Simulation summary

When the reaction Mo(NtBu)2(NMe2)2 → Mo(NtBu)2(NMe2)* + NMe2* (Mo(NtBu)2(NMe2)2 = bis(tert-butylimido)bis(dimethylamido)molybdenum) at a full inhibitor layer of ethanol (bound by EtOH → C2H5O* + ½ H2; 6.7 per nm²), less one molecule per cell, on W (110), bare (1.48 nm² supercell) is calculated with r2SCAN+rVV10 (remark: not checked against measurements; a product has no bond to the surface, and might desorb; the reference layer relaxed to a lower form), the ΔE_rxn (separated reactants → adsorbed products) is 0.61 eV. We ran r2SCAN+rVV10 on the reaction HfCp(NMe2)3 → Hf(C5H5)(NMe2)2* + NMe2* (HfCp(NMe2)3 = (cyclopentadienyl)tris(dimethylamido)hafnium) at a full inhibitor layer of pyrrole (bound by pyrrole → C4H4N* + ½ H2; 4.0 per nm²), less one molecule per cell, on Cu (111), bare (1.48 nm² supercell) (remark: not checked against measurements; a surface atom is drawn up, over an unknown barrier; the inhibitors move aside, over an unknown barrier) and found that its ΔE_rxn (separated reactants → adsorbed products) is -0.07 eV. When the reaction Ir(hfac)* + O* → Ir* + CF3C(O)2CHC(CF3)O* on Ir(111) (hfac: hexafluoroacetylacetonate) is calculated with rev-vdW-DF2 (remark: this method puts whole depositions too far uphill), the reaction energy with each species adsorbed separately is 0.65 eV. We ran rev-vdW-DF2//r2SCAN+rVV10 on the reaction N-H* + Ru(tmm)(CO)3 → N-Ru(CO)3(tmm·H)* (Ru(tmm)(CO)3 = tricarbonyl(trimethylenemethane)ruthenium) at a full inhibitor layer of trichloro(propyl)silane (bound by Si(nPr)Cl3 + H* → SiC3H7Cl2* + HCl; 2.6 per nm²) on amorphous Si3N4 with 4.3 NH2 and 4.3 NH per nm² (1.16 nm² cell) (remark: not checked against measurements; its edge-sharing tetrahedra may be unusually reactive; one patch of a glass that a learned potential made; the slab has a lower form) and found that its ΔE_rxn (separated reactants → adsorbed products) is 2.28 eV. We ran RPBE//rev-vdW-DF2 on *PH2 → *PH + *H on the Co/Si-terminated CoSi(100) facet (remark: not checked against measurements) and found that its reaction energy with each species adsorbed separately is 0.02 eV. When the reaction H* + H* → H2(g) (recombinative desorption) at the two atoms of one dimer (Si-H and Si-H) on H-covered Si(001)-2×1, calculated in a cell of four dimers (1.18 nm² cell) is calculated with rev-vdW-DF2//r2SCAN+rVV10 (remark: not checked against measurements), the reaction energy to the separated products is 1.96 eV, the reaction energy with products still adsorbed is 1.91 eV and the desorption energy of the gaseous product is 0.06 eV. We ran rev-vdW-DF2 on the reaction Mo((CH3)3CN)2(N(CH3)2)2* + O* → Mo((CH3)3CN)2(CH3NCH2)(N(CH3)2)* + OH* on Mo(111) (remark: this method puts whole depositions too far uphill) and found that its reaction energy with each species adsorbed separately is -0.22 eV. When the reaction OH* + iPrOH → OiPr* + H2O (iPrOH = isopropanol) on amorphous SiO2 with 4.1 OH per nm² (1.45 nm² cell) is calculated with r2SCAN+rVV10 (remark: not checked against measurements; one patch of a glass that a learned potential made; the slab has a lower form), the reaction energy including product desorption, relative to the separated reactants is -0.15 eV. When the reaction O-[C6H11]* + HfCp(NMe2)3 → O-Hf(C5H5)(NMe2)2* + [C6H11]NMe2 (HfCp(NMe2)3 = (cyclopentadienyl)tris(dimethylamido)hafnium) at a full inhibitor layer of 3-hexyne (bound by hexyne + H* → C6H11*; 2.5 per nm²) on amorphous HfO2 with 6.7 OH per nm² (1.19 nm² cell) is calculated with HSE06-D3(BJ)//r2SCAN+rVV10 (remark: not checked against measurements; one patch of a glass that a learned potential made), the ΔE_rxn (separated reactants → adsorbed products) is -0.70 eV. We ran RPBE//rev-vdW-DF2 on the reaction SiFN(CH3)2* → N(CH3)2* + SiF* on Si-terminated IrSi(011) (axes b < a < c) (remark: not checked against measurements) and found that its reaction energy with each species adsorbed separately is 0.40 eV. We ran r2SCAN on r2SCAN+rVV10 geometries on the reaction Al-O + H2O → Al-OH + H-O of one molecule with one Al-O bond in amorphous Al2O3 network (lowest identified by screening such bonds) (remark: the same calculation in r2SCAN+rVV10 missed its lab check on reaction energies; a learned potential made the glass; the search is unsure in glasses with a metal; the attacked bond doesn't fully break; includes a lasting rearrangement of the glass) and found that its energy change on reaction, starting from the free gas and the gas-free glass (negative when favoured) is -0.78 eV. When the reaction Si-N + HF → Si-F + H-N of one molecule with one Si-N bond in hydrogenated silicon nitride glass (SiN:H, H atomic fraction 20%) represented by Si44N62H26 (one site picked for a low TS, d(Si–N) = 1.78 Å, CN(attacked Si) = 4 N, CN(leaving N) = 1 H + 2 Si, angles to the bond at N = 112°, 133°) is calculated with r2SCAN+rVV10 (remark: this method missed its lab check on reaction energies; the glass is a bond-switching model; the attacked bond doesn't fully break), the energy change on reaction, starting from the free gas and the gas-free glass (negative when favoured) is -0.73 eV. When the reaction Ru(chd)(CO)* → Ru(CO)* + chd* on Ru(10-11) (chd: 1,3-cyclohexadiene) is calculated with RPBE//rev-vdW-DF2 (remark: this method puts whole depositions too far uphill), the reaction energy with each species adsorbed separately is 0.09 eV. We ran r2SCAN+rVV10//rev-vdW-DF2 on *CH2CCHC → *CHCCHC + *H on the Al/Ir-terminated IrAl(110) facet (remark: not checked against measurements) and found that its reaction energy with each species adsorbed separately is -0.37 eV. When *CH3CH2C → *CH3CHC + *H on the Ni/Si-terminated NiSi(111) facet is calculated with r2SCAN+rVV10//rev-vdW-DF2 (remark: not checked against measurements), the reaction energy with each species adsorbed separately is -0.46 eV. When the etch step *PtF5 + *F → PtF6(g) (the Pt is an adatom, and takes F from the terrace) on Pt(111) with 0.9 F per nm² on its terrace (1.07 nm² cell) is calculated with r2SCAN+rVV10 (remark: not checked against measurements; its electronic state is in doubt), the reaction energy to the adsorbed product in its most stable configuration found is 0.19 eV. We ran rev-vdW-DF2 on the reaction Ti(CH3CH(CH3)O)2(NH2)* + H* → Ti(CH3CH(CH3)O)(NH2)* + CH3CH(CH3)OH* on N/Ti-terminated TiN(100) (remark: this method puts whole depositions too far uphill) and found that its reaction energy with each species adsorbed separately is 1.14 eV. We ran r2SCAN+rVV10 on the reaction Si-CH3 + NH3 → Si-NH2 + CH4 of one molecule with one Si-CH3 bond in porous methylated silica glass (SiCOH) containing two CH3 groups per three Si (modeled by Si27C18O45H54) (one bond chosen as representative, 1.84 Å long, coordination 3 O + 1 C at the attacked Si and 3 H + 1 Si at the leaving C, angles to the bond at that C 109°, 111°, 112°) (remark: this method missed its lab check on reaction energies; the glass is a bond-switching model) and found that its overall reaction energy from the separated molecule and glass to the reacted glass and gaseous by-product (negative if exothermic) is -0.67 eV. When the reaction MoOF4 → MoF4* + O* on Co (0001), bare (0.84 nm² supercell) is calculated with r2SCAN+rVV10 (remark: not checked against measurements; a structure isn't fully relaxed), the ΔE_rxn (separated reactants → adsorbed products) is -1.64 eV. When the etch step *NH2 + *NH → *N + NH3(g) (NH3 forming from NH2 and a neighbouring NH; once the site has reacted with 3 HF) on AlN(10-10) at zero adsorbate coverage (0.93 nm² surface cell) is calculated with RPBE//r2SCAN+rVV10 (remark: not checked against measurements; other bonds change too; the initial surface may have a lower form), the reaction energy to separated products at the most favourable site found is 1.93 eV. When CH3C(C)C* dissociation into CH3CC* and C* on Rh(111) is calculated with r2SCAN+rVV10//rev-vdW-DF2 (remark: not checked against measurements; the slab's lower magnetic state isn't used), the reaction energy with each species adsorbed separately is -0.09 eV. When *CH3NH → *CH2NH + *H on the Co/Si-terminated CoSi2(110) facet is calculated with r2SCAN+rVV10//rev-vdW-DF2 (remark: not checked against measurements), the reaction energy with each species adsorbed separately is 0.40 eV. When surface decomposition of Ni(CH2CHCH2)* to Ni(CH2CHCH)* + H* on the Si termination of NiSi2(111) is calculated with rev-vdW-DF2 (remark: this method puts whole depositions too far uphill), the reaction energy with each species adsorbed separately is 0.88 eV. When the reaction cyclo[CCHCHCHCH]* → cyclo[CCCHCHCH]* + H* on Al-terminated θ-CuAl2(001) is calculated with rev-vdW-DF2 (remark: not checked against measurements; the surface itself rearranges), the reaction energy with each species adsorbed separately is 0.32 eV.